rev-vdW-DF2 predicts that the reaction Ru(C2H5)Cp(CO)2* → Ru(C2H4)Cp(CO)2* + H* on Ru(0001) (remark: this method missed its lab check) has a forward barrier E$_a$,fwd, referenced to the adsorbed reactant of 0.70 eV and a saddle-point energy with respect to the gaseous reactant of -2.11 eV. rev-vdW-DF2 gives the reaction HCO* → CH* + O* on Ir(111) precovered with 7.8 O per nm² (1.03 nm² cell) (remark: this method missed its lab check on clean surfaces' barriers) a forward barrier E$_a$,fwd, referenced to the adsorbed reactant of 1.85 eV, an activation energy of the reverse reaction from the separately adsorbed products of 0.99 eV and a coverage-induced shift of the transition-state energy from its clean-surface value, both relative to the gas phase of 1.29 eV. r²SCAN+rVV10//rev-vdW-DF2 predicts that dissociation of adsorbed AlH$_2$Br into AlH$_2$* and Br* on Al-terminated Al$_3$Ta(110) (remark: the same calculation in rev-vdW-DF2 missed its lab check) has a forward barrier E$_a$,fwd, referenced to the adsorbed reactant of 0.70 eV and a saddle-point energy with respect to the gaseous reactant of -1.74 eV. optB88-vdW//rev-vdW-DF2 predicts that dissociation of adsorbed CH$_3$CH$_2$CH$_2$CH$_2$ into CH$_3$CH$_2$CH$_2$CH* and H* on Si-terminated Mo$_3$Si(110) (remark: the same calculation in rev-vdW-DF2 missed its lab check) has a forward barrier E$_a$,fwd, referenced to the adsorbed reactant of 1.06 eV. rev-vdW-DF2 gives H atom transfer from adsorbed SiHCH2CHCH2 to the Si-terminated NiSi2(111) surface, leaving SiCH2CHCH2* (remark: this method missed its lab check) a forward barrier E$_a$,fwd, referenced to the adsorbed reactant of 0.76 eV. r²SCAN+rVV10//rev-vdW-DF2 gives the reaction Cu(dmap)2* → Cu(CH3N(CH3)CH2CH(CH2)O)(dmap)* + H* on Al-terminated θ-CuAl2(001) (dmap: 1-dimethylamino-2-propoxide) (remark: the same calculation in rev-vdW-DF2 missed its lab check) a forward barrier E$_a$,fwd, referenced to the adsorbed reactant of 1.51 eV and a saddle-point energy with respect to the gaseous reactant of -3.10 eV. rev-vdW-DF2 predicts that the reaction Ti(N(CH3)2)2(Cp)* → Ti(N(CH3)2)2* + (Cp)* on Si-terminated C54-TiSi2(111) (remark: this method missed its lab check; the barrier may be too low, as DFT didn't follow the whole path; DFT didn't follow the whole path) has a forward barrier E$_a$,fwd, referenced to the adsorbed reactant of 1.26 eV. RPBE//rev-vdW-DF2 gives the reaction SiF3N(CH3)2* → N(CH3)2* + SiF3* on Si-terminated IrSi(011) (axes b < a < c) (remark: the reactant is unbound in this method, so this means little) a forward barrier E$_a$,fwd, referenced to the adsorbed reactant of 0.40 eV. r²SCAN+rVV10//rev-vdW-DF2 gives MoO$_2$Br$_2$* → MoOBr$_2$* + O* on Mo(110) precovered with 8.0 O/nm² (slab area 1.12 × 10⁻¹⁴ cm² per cell) (remark: the same calculation in rev-vdW-DF2 missed its lab check on clean surfaces' barriers; the layer rearranges into a higher form than its reference, and a lower one may exist; it may split as it lands; the barrier may be far too high, as the path may not begin at the reactant's lowest pose; the saddle has no imaginary mode on a rigid slab) a forward barrier E$_a$,fwd, referenced to the adsorbed reactant of 0.52 eV. rev-vdW-DF2 predicts that the reaction CCHCCHCHCHCO* → CHCHCHCCHC* + CO* on Rh(111) (remark: this method missed its lab check) has a forward barrier E$_a$,fwd, referenced to the adsorbed reactant of 0.75 eV. rev-vdW-DF2 gives the reaction CH2NH* → CH2N* + H* on Si-terminated PtSi(011) (axes b < a < c) (remark: this method missed its lab check) a forward barrier E$_a$,fwd, referenced to the adsorbed reactant of 1.48 eV and a saddle-point energy with respect to the gaseous reactant of -0.54 eV. r²SCAN+rVV10//rev-vdW-DF2 predicts that the reaction Al(C2H5)2(acac)* → Al(C2H5)(acac)* + C2H5* on Al-terminated RuAl(100) (acac: acetylacetonate) (remark: the same calculation in rev-vdW-DF2 missed its lab check) has a forward barrier E$_a$,fwd, referenced to the adsorbed reactant of 0.50 eV and a saddle-point energy with respect to the gaseous reactant of -2.22 eV. RPBE//rev-vdW-DF2 predicts that the dissociation of adsorbed AlCl$_2$ into adsorbed AlCl and Cl on Cu(111) has a forward barrier E$_a$,fwd, referenced to the adsorbed reactant of 0.41 eV. optB88-vdW//rev-vdW-DF2 gives the splitting of adsorbed MoOI$_2$ into adsorbed MoI$_2$ and one oxygen adatom on the silicon-terminated (10$\bar{1}$1) plane of hexagonal MoSi$_2$ (remark: the same calculation in rev-vdW-DF2 missed its lab check) a forward barrier E$_a$,fwd, referenced to the adsorbed reactant of 1.01 eV. rev-vdW-DF2 predicts that dissociation of adsorbed C$_2$H$_6$ into C$_2$H$_5$* and H* on Si-terminated CoSi$_2$(111) (remark: this method missed its lab check) has a forward barrier E$_a$,fwd, referenced to the adsorbed reactant of 1.20 eV and a saddle-point energy with respect to the gaseous reactant of 1.00 eV. RPBE//rev-vdW-DF2 gives Br atom transfer from adsorbed SiBr$_3$I to the Si-terminated (112) surface of tetragonal WSi$_2$, leaving SiBr$_2$I* (remark: an adsorbate has partly split; the barrier may be far too high, as the path may not begin at the reactant's lowest pose; the saddle is mainly another motion than the bond's breaking; the reactant is unbound in this method, so this means little) a forward barrier E$_a$,fwd, referenced to the adsorbed reactant of 0.44 eV. r²SCAN+rVV10//rev-vdW-DF2 gives the surface dissociation step CH$_3$CCC(CH$_3$)O* + * → CH$_3$CCCCH$_3$* + O* on Al/Rh-terminated RhAl(110) (remark: the same calculation in rev-vdW-DF2 missed its lab check) a forward barrier E$_a$,fwd, referenced to the adsorbed reactant of 1.05 eV and a saddle-point energy with respect to the gaseous reactant of -1.99 eV. r²SCAN+rVV10//rev-vdW-DF2 gives the reaction Co(CH3N(CH3)CH2CHN(CH3)CH3)Cl* → Co(CH3N(CH3)CH2CHN(CH3)CH3)* + Cl* on Co(0001) (remark: the same calculation in rev-vdW-DF2 missed its lab check; its magnetic state may differ from rev-vdW-DF2's) a forward barrier E$_a$,fwd, referenced to the adsorbed reactant of 0.17 eV. r²SCAN+rVV10//rev-vdW-DF2 predicts that the reaction SiHOC(CH3)(CHC(CH3)(O))* → acac* + SiH* on Ni/Si-terminated NiSi(010) (axes b < a < c) (acac: acetylacetonate) (remark: the same calculation in rev-vdW-DF2 missed its lab check) has a forward barrier E$_a$,fwd, referenced to the adsorbed reactant of 0.07 eV. RPBE//rev-vdW-DF2 gives dissociation of adsorbed SiCl$_3$ into SiCl$_2$* and Cl* on Si-terminated NbSi$_2$(10$\bar{1}$2) a forward barrier E$_a$,fwd, referenced to the adsorbed reactant of 0.20 eV. optB88-vdW//rev-vdW-DF2 gives the surface dissociation step IrF$_4$* + * → IrF$_3$* + F* on Al/Ir-terminated IrAl(110) (remark: the same calculation in rev-vdW-DF2 missed its lab check; the saddle has no imaginary mode on a rigid slab; further bonds break past the saddle) a forward barrier E$_a$,fwd, referenced to the adsorbed reactant of 0.67 eV. r²SCAN+rVV10//rev-vdW-DF2 gives decomposition of adsorbed SiBr$_3$CH$_3$ to adsorbed SiBr$_3$ and adsorbed CH$_3$ on the W(110) surface (remark: the same calculation in rev-vdW-DF2 missed its lab check; the path may rise further; only an estimate, as no saddle converged; further bonds break past the saddle) a forward barrier E$_a$,fwd, referenced to the adsorbed reactant of 0.16 eV and a saddle-point energy with respect to the gaseous reactant of -0.93 eV. rev-vdW-DF2 predicts that the reaction SiN(CH3)2* → N(CH3)2* + Si* on Si-terminated HfSi(210) (axes b < c < a) (remark: this method missed its lab check) has a forward barrier E$_a$,fwd, referenced to the adsorbed reactant of 0.82 eV. r²SCAN+rVV10//rev-vdW-DF2 predicts that dissociation of adsorbed CH$_3$CH$_2$CH$_2$ into CH$_3$CHCH$_2$* and H* on Si-terminated TaSi$_2$(10$\bar{1}$2) (remark: the same calculation in rev-vdW-DF2 missed its lab check) has a forward barrier E$_a$,fwd, referenced to the adsorbed reactant of 1.13 eV.